Calculated properties

Formula  Symmetry  Theory  Remark  Magnetic moment per atom [μB per atom]
monoclinic TlSc3S5  P21/m, #11  r2SCAN+rVV10  -  0.0
rhombohedral CaUO4  -  DFT-r2SCAN  -  0.0
monoclinic Te3SO12  P21, #4  r2SCAN+D4  -  0.0
tetragonal Be4GeS6  I-42d, #122  DFT-HSE06  -  0.0
rhombohedral SnGe6  R-3, #148  r2SCAN+rVV10  -  0.0
orthorhombic ZrSn2Te4  Pbam, #55  r2SCAN+rVV10  -  0.0
tetragonal YZr2N3  I4/mmm, #139  DFT-r2SCAN  -  0.0
orthorhombic LaYI2Cl4  Amm2, #38  DFT-HSE06  -  0.0
orthorhombic Tm3GaO6  Cmc21, #36  DFT-r2SCAN  4f moments left out  0.0
rhombohedral Fe7CrMo12O48  R3, #146  r2SCAN+U  the magnetic order is undecided  0.2
monoclinic Ba8Bi2O11  Cm, #8  DFT-r2SCAN  -  0.0
tetragonal ZrMnGe  I4/mmm, #139  DFT-r2SCAN  -  0.0